Calculated properties

## AlZr4InC2 (P-6m2), on the lattice of MgZr4InC2
r2SCAN results
near-Fermi-level density of states (DOS, window half-width ≈ 0.2 eV): 0.283 states/eV per atom

## CdSe (Fm-3m), +2% biaxial strain in the (001) plane, other dimensions held
PBEsol results
near-Fermi-level density of states (DOS, window half-width ≈ 0.2 eV): 0.317 states/eV per atom
average vF: 4.025 10⁵ m/s
Drude ħω_p (rms average over x, y and z): 2.054 eV
unscreened plasma energy in the basal plane: 1.990 eV
Drude plasma energy ħω_p along the c axis: 2.175 eV
product of resistivity and electron mean free path, averaged over directions: 45.26 10⁻¹⁶ Ω m²

## NiAs-type TiSe (P63/mmc)
rVV10 results
near-Fermi-level density of states (DOS, window half-width ≈ 0.2 eV): 0.696 states/eV per atom
average vF: 2.239 10⁵ m/s

## LaBiRuAlO6 (R3), at 3 GPa
BEEF-vdW results
near-Fermi-level density of states (DOS, window half-width ≈ 0.2 eV): 0.461 states/eV per atom
spin polarization P close to the Fermi level: -95.26 %
max. atomic spin moment ms: 0.733 μB

## Sc4RuIr3 (I4/mmm)
LDA results
near-Fermi-level density of states (DOS, window half-width ≈ 0.2 eV): 0.314 states/eV per atom

## LaPd2Pt2Ag (Imm2)
PBEsol+U+SOC results
near-Fermi-level density of states (DOS, window half-width ≈ 0.2 eV): 0.749 states/eV per atom

## Sc2GaC (R3m), same cell size and shape as Ti2GaC
LDA results
near-Fermi-level density of states (DOS, window half-width ≈ 0.2 eV): 0.595 states/eV per atom
average vF: 3.473 10⁵ m/s

## Cd2HfZn3 (P4/mmm), same cell size and shape as Mg2HfZn3
mBEEF results
near-Fermi-level density of states (DOS, window half-width ≈ 0.2 eV): 0.290 states/eV per atom

## Cu3Au-type MnNi3, uniaxially strained by +2% along [001], zero transverse strain
r2SCAN+rVV10 results
near-Fermi-level density of states (DOS, window half-width ≈ 0.2 eV): 0.495 states/eV per atom
average vF: 4.624 10⁵ m/s
spin polarization P close to the Fermi level: -29.57 %
max. atomic spin moment ms: 3.630 μB
energy difference ΔE with respect to the unstrained lattice: 3.549 meV atom⁻¹
uniaxial stress (+ tensile, − compressive): 5.410 GPa
experiment: unstrained MnNi3 (Pm-3m): ordered moment 3.2 μB (for Mn, ordered alloy)

## PdRhIn2 (Fm-3m)
r2SCAN results
near-Fermi-level density of states (DOS, window half-width ≈ 0.2 eV): 0.500 states/eV per atom
average vF: 7.029 10⁵ m/s
Drude ħω_p (rms average over x, y and z): 6.691 eV
product of resistivity and electron mean free path, averaged over directions: 8.902 10⁻¹⁶ Ω m²

## TiPd7 (I4/mmm), (100)-plane biaxial strain: +2.4%, cell clamped out of plane
HSE06 results
near-Fermi-level density of states (DOS, window half-width ≈ 0.2 eV): 0.462 states/eV per atom
energy difference ΔE with respect to the unstrained lattice: 18.97 meV atom⁻¹
mean in-plane normal stress in the tension-positive convention: 7.936 GPa

## CdZr3N4 (I4/mmm)
r2SCAN+D3(BJ)+SOC results
near-Fermi-level density of states (DOS, window half-width ≈ 0.2 eV): 0.254 states/eV per atom

## Sn2GeSi5 (P3m1), -1.6% biaxial strain in the (0001) plane
OFR2 results
near-Fermi-level density of states (DOS, window half-width ≈ 0.2 eV): 0.093 states/eV per atom
energy difference ΔE with respect to the unstrained lattice: 6.747 meV atom⁻¹
mean in-plane normal stress in the tension-positive convention: -2.853 GPa

## ordered Ta0.5Nb1.5Se (P4mm)
rVV10 results
near-Fermi-level density of states (DOS, window half-width ≈ 0.2 eV): 0.683 states/eV per atom
Hill shear modulus: 42.98 GPa
E_Hill: 108.9 GPa
elastic constant C11: 224.3 GPa
elastic constant C12: 98.71 GPa
elastic constant C13: 30.29 GPa

## Sr2AgZn (Fm-3m)
revTPSS results
near-Fermi-level density of states (DOS, window half-width ≈ 0.2 eV): 0.824 states/eV per atom
average vF: 5.171 10⁵ m/s

## SnSi6C (P3m1), under 5 GPa pressure
PBEsol results
near-Fermi-level density of states (DOS, window half-width ≈ 0.2 eV): 0.195 states/eV per atom